DFT results

Q: What does PBEsol give for Pb2TiSnO6 [Fm-3m] (on the lattice of Ba2TiSnO6)?
A: The lowest optical phonon at the zone centre (negative if imaginary) is -131.1 cm⁻¹.

Task: estimate the MEAM (force field) result for hexagonal close-packed Y (biaxially strained by +2.4% in the (0001) plane).
Answer: lowest optical phonon at the zone centre (negative if imaginary) 100.2 cm⁻¹

Task: estimate the PBE result for rock-salt ZrN (biaxially strained by -0.75% in the (001) plane).
Answer: lowest optical phonon at the zone centre (negative if imaginary) 469.4 cm⁻¹

Task: estimate the GFN1-xTB (tight binding) result for CuPt-ordered InGaP2 [R3m] (+0.5% uniaxial strain along [0001]).
Answer: lowest optical phonon at the zone centre (negative if imaginary) 54.55 cm⁻¹

Task: estimate the SevenNet-0 (machine-learned potential) result for Hf4CN2 [I4/mmm].
Answer: lowest optical phonon at the zone centre (negative if imaginary) 92.20 cm⁻¹

Q: What does PET-MAD-S 1.6 (machine-learned potential) give for D022 VAl3 [I4/mmm]?
A: The lowest optical phonon at the zone centre (negative if imaginary) is 252.4 cm⁻¹.

Task: estimate the PBE result for K₄GeCS₆ [P6̄2m, hexagonal].
Answer: lowest optical phonon at the zone centre (negative if imaginary) 31.54 cm⁻¹, mean electronic relative permittivity 3.377 and long-wavelength refractive index (mean over directions) 1.838

Task: estimate the r2SCAN result for a sheet of BN.
Answer: lowest optical phonon at the zone centre (negative if imaginary) 829.0 cm⁻¹

Q: What does PET-OMat-S (machine-learned potential) give for Si2CGe [I-42d] (+0.75% biaxial strain in the (100) plane)?
A: The lowest optical phonon at the zone centre (negative if imaginary) is 148.3 cm⁻¹.

Task: estimate the PBE result for Pb₄SnTe₅ [I4/mmm, tetragonal].
Answer: lowest optical phonon at the zone centre (negative if imaginary) -39.79 cm⁻¹

Task: estimate the MACE-MPA-0 (machine-learned potential) result for WReO₆ [P4/mmm, tetragonal].
Answer: lowest optical phonon at the zone centre (negative if imaginary) -42.29 cm⁻¹

Q: What does PBE give for WPt [P4/mmm, tetragonal] (uniaxial [110] strain of -3%)?
A: The lowest optical phonon at the zone centre (negative if imaginary) is 91.99 cm⁻¹.

Q: What does PET-MAD-S 1.6 (machine-learned potential) give for ZrSiS [P4/nmm, tetragonal] (uniaxial [100] strain of +1.6%, laterally clamped)?
A: The lowest optical phonon at the zone centre (negative if imaginary) is 129.5 cm⁻¹.

Task: estimate the PET-OMat-S (machine-learned potential) result for Au3Cu3Sn2 [Amm2].
Answer: lowest optical phonon at the zone centre (negative if imaginary) 20.36 cm⁻¹

Task: estimate the PBEsol result for YScInN₃ [P3m1, trigonal].
Answer: lowest optical phonon at the zone centre (negative if imaginary) 104.7 cm⁻¹, mean electronic relative permittivity 9.396 and long-wavelength refractive index (mean over directions) 3.065

Task: estimate the MACE-MPA-0 (machine-learned potential) result for LaYGa₂O₆ [P3m1, trigonal].
Answer: lowest optical phonon at the zone centre (negative if imaginary) -28.54 cm⁻¹

Q: What does SevenNet-0 (machine-learned potential) give for Ga2Cd3SnO8 [Cm]?
A: The lowest optical phonon at the zone centre (negative if imaginary) is 34.31 cm⁻¹.

Task: estimate the MACE-MPA-0 (machine-learned potential) result for γ′-Fe₄C.
Answer: lowest optical phonon at the zone centre (negative if imaginary) 169.2 cm⁻¹

Task: estimate the PET-OMat-S (machine-learned potential) result for Ta₂W₃N₅ [P6̄m2, hexagonal].
Answer: lowest optical phonon at the zone centre (negative if imaginary) 51.41 cm⁻¹

Task: estimate the r2SCAN result for MgHgS₂ [R3m, rhombohedral].
Answer: lowest optical phonon at the zone centre (negative if imaginary) 45.60 cm⁻¹

Task: estimate the MEAM (force field) result for Co₅Cu [P3̄m1, trigonal].
Answer: lowest optical phonon at the zone centre (negative if imaginary) 69.97 cm⁻¹

Task: estimate the PBE+D3(BJ) result for a two-dimensional crystal of GaS (lattice parameters set to GaSe values).
Answer: lowest optical phonon at the zone centre (negative if imaginary) 66.68 cm⁻¹

Q: What does LDA give for AlIn₃PSb₃ [R3m, rhombohedral]?
A: The lowest optical phonon at the zone centre (negative if imaginary) is 42.18 cm⁻¹.

Q: What does PBEsol give for ScZnAlO₄ [R3m, rhombohedral]?
A: The lowest optical phonon at the zone centre (negative if imaginary) is 92.50 cm⁻¹.